Computed values

Within r²SCAN, the (112̄0) surface plane of Br2 P1 Rb1 Ti1 (P6̄m2, no. 187) (4.2 Å film) is found to have an EA of 2.89 eV.
The (100) surface plane of monoclinic AlNbO₄ (17.4 Å film) was studied in HSE06@PBE, where its calculated direct band gap equals 5.325 eV.
An As substitutional on Si (As_Si) in Ge1 Si1 Ta6 (Pm3̄, no. 200) (1 in 4) was studied in PBEsol, where its substitution energy equals 0.34 eV.
Within PBE+D3(BJ), a neutral missing Sb atom (V_Sb) (next to 3 Se and 3 Te) in a sheet of Sb2 Se2 Te1 (under +1.5% of biaxial strain in its plane, 35-atom cell, from the pure elements) (remark: doubtful: it includes the strain energy of another functional's geometry) is found to have a formation energy E_f of 2.34 eV.
Within revPBE, the (100) surface plane of Al5 Ni1 (Cmmm, no. 65) (7.8 Å film) (remark: doubtful: it includes the strain energy of another functional's geometry) is found to have an E_surf of 1.04 J/m2.
Within PBE, a neutral missing N atom (V_N) in C1 N2 Nb3 (P6̄m2, no. 187) (24-atom cell, from the pure elements) is found to have a formation energy E_f of 3.60 eV.
A C substitutional on N (C_N) in rock salt HfN (Fm3̄m, no. 225) (1 in 27) was studied in SevenNet-l3i5 (machine-learned potential), where its substitution energy equals 1.25 eV.
Te5 Y2 (P2₁/m, no. 11) was studied in PBE+D3(BJ), where its lattice parameter along the a axis equals 4.330 Å, its b lattice parameter equals 4.314 Å and its length of lattice vector c equals 21.56 Å.
A neutral P vacancy in a sheet of Cu2WP2Cl2 (28-atom cell) was studied in PBE, where its net μ_spin per cell equals 0.998 μB and its largest local spin magnetic moment μ_spin equals 0.534 μB.
A 2D sheet of S1 Sb2 Se1 Te1 (R3m, no. 160) (2 layers) was studied in HSE06@PBE, where its calculated energy gap equals 0.89 eV.
The (100) surface plane of Ge2 Si1 Sn1 (Pmn2₁, no. 31) (4.1 Å film, hydrogen-capped) was studied in r²SCAN, where its calculated energy gap equals 2.17 eV.
Hg2 Mg1 S2 Te3 Zn2 (Pm, no. 6) was studied in r²SCAN (remark: doubtful: it includes the strain energy of another functional's geometry), where its Hg₂Zn₃S₂Te₃–Hg₂Mg₃S₂Te₃ mixing energy (Cm endmembers as reference) equals -7.460 meV/atom.
Within PBEsol, the (112̄0) surface plane of Cd1 Hg1 S1 Te1 (P3m1, no. 156) (8.7 Å film) is found to have an IP of 5.49 eV.
Within PBE, the (11-20) surface of Ta2Nb2CN3 (P3m1) (7.5 Å film) is found to have an average nearest-neighbor distance of 2.138 Å, a film thickness measured between the outermost atomic centers of 5.824 Å and a shortest nearest-neighbor distance of 2.023 Å.
AgRh (P4/mmm) was studied in PET-OMat-S (machine-learned potential) (remark: doubtful: the cell and its end members may not have kept one structure), where its mixing energy relative to Rh and Ag in the Fm3̄m structure equals 339.0 meV/atom.
Within PBE, the (100) surface plane of B2 Fe1 Ni1 (Pmn2₁, no. 31) (9.2 Å film) (remark: doubtful) is found to have an average nearest-neighbor distance of 1.942 Å, a film thickness measured between the outermost atomic centers of 7.726 Å and a shortest nearest-neighbor distance of 1.789 Å.
A neutral missing Ge atom (V_Ge) (site 2 of 5) in Ge5 Si9 (R3m, no. 160) (42-atom cell) was studied in PBEsol, where its average nearest-neighbor outward relaxation at the defect site equals -0.602 Å and its maximum host-atom displacement equals 2.060 Å.
Cd9ZnHg2S12 (Cm) was studied in PET-OMat-S (machine-learned potential), where its Voigt–Reuss–Hill shear modulus equals 17.95 GPa, its E_Hill equals 48.44 GPa, its highest Gamma-point phonon wavenumber of the calculated cell equals 285.0 1/cm, its Cd₃ZnS₄–Cd₃HgS₄ mixing energy (Cm endmembers as reference) equals -2.333 meV/atom, its Hill-averaged Poisson ratio equals 0.349 and its speed of sound (longitudinal, polycrystalline) equals 3.933 km s⁻¹.
Within PBEsol, the (110) surface plane of Ir1 Ru1 Sn1 Zn1 (P4mm, no. 99) (4.4 Å film) is found to have an average nearest-neighbor distance of 2.600 Å, a film thickness measured between the outermost atomic centers of 2.935 Å and a shortest nearest-neighbor distance of 2.527 Å.
The (110) surface plane of Hg1 Mg1 S2 (P4/mmm, no. 123) (16.3 Å film) was studied in PBEsol, where its electron work function equals 4.90 eV.
Within HSE06, the (112̄0) surface plane of H3 Li2 Rb1 (P3̄m1, no. 164) (6.7 Å film) (remark: doubtful: the cells may differ in a second way, such as a distortion that only some of them made, so their differences needn't come from the stated change) is found to have an EA of 0.85 eV.
Within r²SCAN, a neutral C-on-N antisite (C_N) in C1 Cs1 N1 (Amm2, no. 38) (36-atom cell) is found to have a net μ_spin per cell of 1 μB and a largest local spin magnetic moment μ_spin of 0.164 μB.
Within PBE, the (112̄0) surface plane of C1 Mo1 N1 Ta1 (P3m1, no. 156) (8.8 Å film) is found to have an electron work function of 3.93 eV.
Within LDA, the (110) surface plane of rock salt BaS (Fm3̄m, no. 225) (13.3 Å film) is found to have an average nearest-neighbor distance of 3.041 Å, a film thickness measured between the outermost atomic centers of 10.93 Å and a shortest nearest-neighbor distance of 3.008 Å.